Calculated properties

- H_i near the a-La2O3/a-HfO2 interface, 5.2 Å into the amorphous HfO2 from interface 1, bonded to 1 O at charge +1, bonded to 3 Hf at charge -1: HSE06 (remark: one site in one model; the H stays a proton, with its electrons on the stack's own atoms; this method missed its lab check) isotropic 177Hf hyperfine parameter at the most spin-polarized atom in charge state 0 207.2 MHz